{"compound": "ordered GaTe₀.₅Se₀.₅", "space_group": "R3m, No. 160", "method": "DFT (LDA)", "remark": "without LO-TO splitting", "highest phonon wavenumber at q = 0 (without LO–TO splitting) [cm⁻¹]": 299}